DFT results

Q: What does DFT (r2SCAN) give for CrNi5 [P-62m]?
A: The ε2 at 3 eV excluding the intraband (Drude) term is 16 and the ε2 at 5 eV excluding the intraband (Drude) term is 7.6.

Q: What does r²SCAN+rVV10 give for AuAsSe [Cm]?
A: The ε2 at 0.5 eV excluding the intraband (Drude) term is 0.94, the ε2 at 0.75 eV excluding the intraband (Drude) term is 12, the ε2 at 1 eV excluding the intraband (Drude) term is 24, the ε2 at 1.25 eV excluding the intraband (Drude) term is 25, the ε2 at 1.5 eV excluding the intraband (Drude) term is 22 and the ε2 at 2 eV excluding the intraband (Drude) term is 17.

Q: What does r²SCAN+rVV10 give for Ba3SnBr2 [Immm]?
A: The ε2 at 3 eV excluding the intraband (Drude) term is 4.5 and the ε2 at 5 eV excluding the intraband (Drude) term is 3.6.

Q: What does DFT (r2SCAN) give for Fe3NiB2 [Fmm2]?
A: The ε2 at 3 eV excluding the intraband (Drude) term is 18 and the ε2 at 5 eV excluding the intraband (Drude) term is 8.5.